PBEsol on HSE06 geometries run on argutite (GeO2), N–N complex (NO–NO), charge 0, spin 1, about C2h symmetry, nucleus: Ge with 5 O at 1.86 to 1.92 Å and 1 N at 1.91 Å, 1.91 Å from the atom with the most spin, mean of 4 alike finished: nuclear quadrupole coupling constant C_Q of ⁷³Ge = 32.2 MHz, net spin within the atom's Voronoi cell = -0.005 electrons
B2GP-PLYP-D3(BJ)//ωB97X-D3(BJ) run on gas-phase ion-pair formation e⁻ + RuH(hfac)(CO)2 → RuH(CO)2⁺ + hfac⁻ + e⁻, hfac: hexafluoroacetylacetonato (remark: not checked against measurements) finished: thermodynamic threshold (T = 0 K) = 8.40 eV
PBEsol run on Σ3 (111)[1-10] symmetric tilt CSL boundary in CsCl-type RhAl with Rh substituted by Mo, 1 solute atom per 0.61 nm² (remark: not checked against measurements; the fracture surfaces are metastable) finished: ΔW_sep per solute atom (Rice-Wang), solute at the most stable site of either fracture surface, negative for embrittlement = 1.20 eV
transition-state theory on HSE06-D3(BJ)//r²SCAN+rVV10 run on α-cristobalite SiO2(101) with 4.9 single Si-OH groups per nm², reaction O-SiH2Me* + O3 → O-SiH2(OOOMe)* (oxidant's insertion; following O-H* + SiH3Me → O-SiH2Me* + H2; the grafted Si is bonded to one O of the surface), surface supercell of 1.63 nm² (remark: not checked against measurements; a lower path may exist; one determinant describes ozone poorly) finished: log₁₀ of the rate of crossing the barrier from the gas, per free site, in s⁻¹, at p = 1 Torr and T = 100 °C = -10.2, log₁₀ of the rate of crossing the barrier from the gas, per free site, in s⁻¹, at p = 1 Torr and T = 200 °C = -7.7, log₁₀ of the rate of crossing the barrier from the gas, per free site, in s⁻¹, at p = 1 Torr and T = 300 °C = -6.1, log₁₀ of the rate of crossing the barrier from the gas, per free site, in s⁻¹, at p = 1 Torr and T = 400 °C = -4.9, log10[k(100 °C)/s⁻¹], starting from the adsorbed state = -2.4, log10[k(200 °C)/s⁻¹], starting from the adsorbed state = 0.6
binary-encounter-Bethe (BEB) theory on G0W0 levels//ωB97X-D3(BJ) run on gaseous FeI2(CO)2, name: dicarbonyldiiodoiron (remark: not checked against measurements; a ground state's spin is unsure) finished: total electron-impact ionization cross section Q_ion(10 eV) = 0.435 Å², total electron-impact ionization cross section Q_ion(12 eV) = 2.42 Å², total electron-impact ionization cross section Q_ion(15 eV) = 5.36 Å², total electron-impact ionization cross section Q_ion(20 eV) = 9.32 Å², total electron-impact ionization cross section Q_ion(30 eV) = 15.1 Å², total electron-impact ionization cross section Q_ion(50 eV) = 19.2 Å²
r²SCAN run on amorphous In-Zn mixed oxide with a molar In-to-Zn ratio of 5:1, In atom (bonded to 5 O and 1 H; to 5 O without the defect; 1.83 Å from the defect) at interstitial H (charge -1; as H on metal; nearest metals In at 1.7 Å, In at 1.8 Å, In at 2.7 Å, Zn at 3.4 Å and Zn at 3.6 Å) (remark: such values missed their lab check, which had only other elements; a learned potential made the glass; usually not the lowest form at this charge) finished: quadrupole coupling constant C_Q of ¹¹⁵In = 206 MHz, asymmetry parameter η of the electric field gradient tensor = 0.82
HSE06-D3(BJ) on r²SCAN+rVV10 geometries run on a bilayer of PtSSe (Se-Pt-S from the bottom) on PtSe2 in AbC CbA stacking, sites lettered from the bottom, anions in capitals, strained to a common lattice (remark: not checked against measurements; sensitive to the layer spacing, which this method didn't relax) finished: energy difference relative to the AbC AcB stacking configuration = 192.05 meV per unit cell
PBEsol ΔSCF on r²SCAN+rVV10 geometries run on bare C54-phase TiSi2(001), Si atom (bonded to H, and to 2 Si and 2 Ti of the surface) of intact adsorbed SiH3, coverage 0.64 × 10¹⁴ cm⁻² (remark: not checked against measurements; the thin slab distorts; the surface is metastable, as it has a lower form) finished: Si 2p3/2 BE shift from Si with 4 bonded H neighbors in SiH4 vapor (WF of the adsorbate-free surface added) = -3.18 eV
HSE06-D3//r²SCAN+rVV10 run on acetylacetone (enol) adsorbed on bare tetragonal SrTiO3(001), SrO-ended, coverage 0.83 per nm², reacted: split into C5H7O2 (on Sr) and H (on O), 1 O-H bond opened (remark: the real surface's reconstruction is left out; other products may be lower) finished: E_ads for reactive adsorption from the gas phase (negative if exothermic) = -2.61 eV
transition-state theory on HSE06-D3(BJ)//r²SCAN+rVV10 run on clean β2(2×4) reconstruction of InAs(001), reaction AsH2C(CH3)3(g) → AsHC(CH3)3* + H* (dissociative adsorption) at the two atoms of one dimer (bare As and bare As), top-dimer site, 2.96 nm² simulation cell (remark: r2SCAN+rVV10 missed its lab check on barriers; the adsorbed state is at another site) finished: log10[k(400 °C)/s⁻¹], starting from the adsorbed state = 1.6, log10[k(550 °C)/s⁻¹], starting from the adsorbed state = 3.7, log10[k(700 °C)/s⁻¹], starting from the adsorbed state = 5.2
HSE06 run on ZrSiO4 (I41/amd, tetragonal), F–N complex (FO–NO), Q = -1, S = 1/2, point group ~Cs (remark: this charge is never the stable one) finished: summed spin population Σρ(F) = 0.04 electrons, summed spin population Σρ(N) = 0.00 electrons, summed spin population Σρ(O) = 0.18 electrons, summed spin population Σρ(Si) = 0.02 electrons, summed spin population Σρ(Zr) = 0.76 electrons
DD-PBE0 on HSE06 geometries run on zinc-blende InP (F-43m), vacancy of P next to interstitial H, charge +1, spin 1/2, about Cs symmetry, nucleus: P with 4 In at 2.54 to 2.56 Å, 2.56 Å from the atom with the most spin, mean of 2 alike (remark: this charge is never the stable one) finished: net spin within the atom's Voronoi cell = 0.075 electrons